First-principles data

## MoP in P-6m2, WC-type structure, in shear on (0001) along [2-1-10], other stresses relaxed
r²SCAN results
ΔV/V0 at shear strain γ = 21%: 3.5 %

## boron monoarsenide in F-43m, #216, compression ∥ [111], all other σij = 0
r²SCAN results
ΔV/V0 at a compressive strain of 12%: -8.8 %
ΔV/V0 at a compressive strain of 14%: -10.0 %
ΔV/V0 at a compressive strain of 16%: -11.2 %
ΔV/V0 at a compressive strain of 18%: -12.3 %
ΔV/V0 at a compressive strain of 20%: -13.4 %
ΔV/V0 at a compressive strain of 22%: -14.2 %

## niobium trialuminide in I4/mmm, #139, D0_22, constant P = −2 GPa, tension ∥ [100], other stress components relaxed, stress and strain relative to the hydrostatic reference
r²SCAN results
remark: past the first instability in r2SCAN
volumetric strain at a tensile strain of 15%: 9.1 %
volumetric strain at a tensile strain of 15.7%: 9.3 %
volumetric strain at a tensile strain of 16.2%: 9.4 %
volumetric strain at a tensile strain of 16.9%: 9.5 %
volumetric strain at a tensile strain of 17.5%: 8.9 %

## moly disilicide in P6222, #180, C40 structure, (0001)[01-10] shear, all other stress components relaxed
r²SCAN results
remark: treated as a metal, though r2SCAN gives it a small gap
ΔV/V0 at shear strain γ = 21%: 1.7 %
ΔV/V0 at shear strain γ = 22.3%: 1.9 %
ΔV/V0 at shear strain γ = 24.5%: 2.3 %
ΔV/V0 at shear strain γ = 28%: 2.7 %

## wolfram in Im-3m, #229, periodically ordered alloy containing 1 Hf_W per 16 W lattice sites, neutral W15Hf supercell, space group Pm-3m, uniaxial tension along [100], transverse stresses relaxed
r²SCAN results
volumetric strain at a tensile strain of 1%: 0.5 %
volumetric strain at a tensile strain of 2.5%: 1.2 %
volumetric strain at a tensile strain of 5%: 2.3 %
volumetric strain at a tensile strain of 7.5%: 3.3 %
volumetric strain at a tensile strain of 10%: 4.1 %
volumetric strain at a tensile strain of 12.5%: 4.9 %